Computed values

crystal  symmetry  functional  result
La4AgSiN  Cmcm  r2SCAN  mean Bader charge (La) 1.39 e; mean Bader charge (Ag) -1.74 e; mean Bader charge (Si) -1.99 e; mean Bader charge (N) -1.82 e
CsRbCd2F6 (cesium rubidium cadmium fluoride)  P4/mmm  r2SCAN  mean Bader charge (Cs) 0.92 e; mean Bader charge (Rb) 0.91 e; mean Bader charge (Cd) 1.49 e; mean Bader charge (F) -0.80 e
Rb6NbP4 (rubidium niobium phosphide)  P6_3mc  r2SCAN+rVV10  mean Bader charge (Rb) 0.74 e; mean Bader charge (Nb) 1.46 e; mean Bader charge (P) -1.48 e
Ag1 O4 Rb1 S1  P31c  r2SCAN  mean Bader charge (Rb) 0.90 e; mean Bader charge (Ag) 0.72 e; mean Bader charge (S) 4.04 e; mean Bader charge (O) -1.42 e
Y(SH)2Cl  P21/m  r2SCAN+rVV10  mean Bader charge (Y) 2.08 e; mean Bader charge (H) 0.02 e; mean Bader charge (S) -0.68 e; mean Bader charge (Cl) -0.76 e
CeFe4Sb12 skutterudite  -  r2SCAN  mean Bader charge (Ce) 1.47 e; mean Bader charge (Fe) -0.09 e; mean Bader charge (Sb) -0.09 e
YbPdP (ytterbium palladium phosphide)  I4_1md  r2SCAN  mean Bader charge (Yb) 1.56 e; mean Bader charge (Pd) -0.66 e; mean Bader charge (P) -0.90 e
GaAlSe2  I4/mcm  r2SCAN  mean Bader charge (Ga) 0.57 e; mean Bader charge (Al) 2.22 e; mean Bader charge (Se) -1.40 e
Ba1 Mg1 O4 Si1  P6_3  r2SCAN  mean Bader charge (Ba) 1.65 e; mean Bader charge (Mg) 1.74 e; mean Bader charge (Si) 3.30 e; mean Bader charge (O) -1.67 e
Ba1 H1 K1 O4 Si1  P2_1  r2SCAN  mean Bader charge (K) 0.85 e; mean Bader charge (Ba) 1.64 e; mean Bader charge (H) 0.62 e; mean Bader charge (Si) 3.29 e; mean Bader charge (O) -1.60 e
Zr-Ir-Zn compound Zr6IrZn3  P2_1/m  r2SCAN  mean Bader charge (Zr) 0.96 e; mean Bader charge (Ir) -2.35 e; mean Bader charge (Zn) -1.14 e
Co-Ni-Pt compound Co2Ni3Pt2  C2/m  r2SCAN  mean Bader charge (Co) 0.42 e; mean Bader charge (Ni) 0.19 e; mean Bader charge (Pt) -0.71 e
norbergite-type Fe3BO6  -  r2SCAN+U  mean Bader charge (Fe) 1.93 e; mean Bader charge (B) 2.42 e; mean Bader charge (O) -1.37 e
TaFeOsAl  F-43m  r2SCAN  mean Bader charge (Ta) 1.34 e; mean Bader charge (Fe) -0.60 e; mean Bader charge (Os) -2.77 e; mean Bader charge (Al) 2.04 e
Zr2CoSi  Pmc21  r2SCAN  mean Bader charge (Zr) 1.43 e; mean Bader charge (Co) -1.31 e; mean Bader charge (Si) -1.55 e
Ti-Au-Zn compound TiAuZn  P-62m  r2SCAN  mean Bader charge (Ti) 1.40 e; mean Bader charge (Au) -1.44 e; mean Bader charge (Zn) 0.04 e